{"formula": "Ge7Si5", "sg": "P1, No. 1", "case": "neutral point defect H_i, 24 atoms per supercell", "xc": "GFN1-xTB (tight binding)", "calculated occupied-unoccupied gap [eV]": 0.000}
{"formula": "CdHgSeTe", "sg": "P3m1", "case": "(11-20) surface, 9.1 Å film", "xc": "SevenNet-l3i5 (machine-learned potential)", "γ_surf [J/m^2]": 0.1}
{"formula": "SnSSe", "sg": "C2/m, No. 12", "case": "nanosheet, 1 monolayer", "xc": "PBE+D3(BJ)", "remark": "doubtful", "direction-averaged hole mass m_h (harmonic mean) [mₑ]": 0.495}
{"formula": "InGa2Se3", "case": "nanosheet", "xc": "hybrid DFT (HSE06)", "calculated largest gap near E_F [eV]": 2.684, "calculated occupied-unoccupied gap [eV]": 2.684}
{"formula": "CoAgAl2", "sg": "P4/mmm", "case": "Au substituting for Ag, under -3% of biaxial strain in the (001) plane (on the ordered crystal's own axes), 1 in 8", "xc": "PET-OMat-S (machine-learned potential)", "ΔE_sub [eV]": -0.5}
{"formula": "FeCoB2(010) surface", "sg": "Amm2, No. 38", "case": "film thickness 8.6 Å", "xc": "SevenNet-0 (machine-learned potential)", "γ_surf [J/m^2]": 2.3}
{"formula": "CsSbF6(11-20) surface", "sg": "R-3, No. 148", "case": "film thickness 7.6 Å", "xc": "DFT (PBE)", "remark": "doubtful: it includes the strain energy of another functional's geometry", "γ_surf [J/m^2]": 0.0}
{"formula": "TiWAl6", "sg": "P4/mmm, No. 123", "case": "neutral point defect W_Ti, 32 atoms per supercell", "xc": "RPBE", "electronic density of states near the Fermi level (within about 0.4 eV) [states/eV per atom]": 0.351}
{"formula": "PtNiAl3", "sg": "Cm", "case": "Si substituting for Al (next to 6 Al, 2 Ni and 3 Pt), under -0.5% of biaxial strain in the (11-20) plane, 1 in 18", "xc": "AM05", "remark": "doubtful: it includes the strain energy of another functional's geometry", "ΔE_sub [eV]": 0.3}
{"formula": "fct FePt(110) surface", "case": "film thickness 9.5 Å", "xc": "DFT (PBE)", "remark": "doubtful", "electron spin polarization in an energy window around E_F [%]": -48.56}
{"formula": "NbSi3C4", "sg": "R3m, No. 160", "case": "neutral point defect V_Si (site 1 of 3), 32-atom supercell, referenced to the pure elements", "xc": "DFT (r2SCAN)", "E_form [eV]": 5.8}
{"formula": "Pt2Si", "sg": "I4/mmm, No. 139", "xc": "revPBE", "formation energy from the elements [eV per atom]": -0.6, "experiment": "formation enthalpy -213 kJ/mol (298 K)"}
{"formula": "W2Ti2C3Si", "sg": "P-3m1, No. 164", "case": "point defect Nb_W (6-fold site), Nb doping level: 25%", "xc": "DFT (r2SCAN)", "lattice parameter a [Å]": 3.084, "unit cell dimension c [Å]": 22.55, "average distance from the dopant site to its 6 nearest neighbors [Å]": 2.230, "atomic volume change ΔΩ/Ω_0 [%]": 0.908}
{"formula": "Ge2Sb2SeSTe3", "sg": "Cm, No. 8", "xc": "DFT (PBEsol)", "mean interatomic distance between selenium and its 5 nearest neighbouring atoms [Å]": 2.875, "mean interatomic distance between sulfur and its 5 nearest neighbouring atoms [Å]": 2.854}
{"formula": "ordered Ga0.25Al0.75P0.25As0.75(010) surface", "sg": "Cm, No. 8", "case": "film thickness 10.0 Å", "xc": "DFT (PBE)", "⟨d_NN⟩ [Å]": 2.414, "z_max − z_min of the slab's atomic positions [Å]": 8.566, "shortest interatomic contact [Å]": 2.338}
{"formula": "TiB(001) surface", "sg": "Pnma, No. 62", "case": "film thickness 11.3 Å", "xc": "DFT (r2SCAN)", "remark": "doubtful: it includes the strain energy of another functional's geometry", "γ_surf [J/m^2]": 3.3}